Simulation summary

[ωB97M-V//ωB97X-D3(BJ)] the gas-phase dissociative ionization e⁻ + SeCl(NEt2) → SeCl + NEt2⁺ (rearranged) + 2 e⁻ (remark: not checked against measurements): thermochemical threshold at 0 K = 7.36 eV
[r2SCAN on r2SCAN+rVV10 geometries] Ge(100)-(2×1), with one OH and one H on each dimer, and every OH on the same side of the row, reacted SiH2I2 (split into H3IO2Si (with H2O2 from the slab, with no bond to the surface), H (on Ge) and I (on Ge)), coverage 0.78 per nm² (remark: other products may be lower): vacuum-level shift upon adsorption (vs. the adsorbate-free surface) = 0.24 eV
[HSE06] V_Si near the nitrided SiO2/4H-SiC interface on the polar faces, 6.4 Å into the 4H-SiC from interface 2, the C face, (000-1), of 4H-SiC against nitrided SiO2, at a site bonded to 4 C (remark: one site in one model; the defect moves or rebonds away from this site; this method missed its lab check): E_opt(+2 → +1) above EV of 4H-SiC = 1.74 eV, reorganisation energy released in charge state +1 after vertical charge transition from +2 = 0.39 eV, E_opt(+1 → +2) above EV of 4H-SiC = 0.92 eV, reorganisation energy released in charge state +2 after vertical charge transition from +1 = 0.43 eV, 1D configuration coordinate offset ΔQ, charge states +2/+1 = 0.8 amu^½ Å
[PBEsol on HSE06 geometries] periclase (magnesium monoxide), B replacing Mg paired with a vacancy on the Mg sublattice, charge 0, spin 1/2, about Cs symmetry, nucleus: O with 6 Mg at 2.08 to 2.14 Å, 2.93 Å from the atom with the most spin, mean of 2 alike (remark: HSE06, which gave the structure, may spread the hole too far): isotropic ¹⁷O HFCC = -0.97 MHz, ¹⁷O dipolar hyperfine coupling T (A∥ = a_iso + 2T) = -5.32 MHz, ¹⁷O quadrupolar coupling constant CQ = -0.58 MHz, ∫(ρ↑ − ρ↓) dV over the atom's Voronoi cell = 0.033 electrons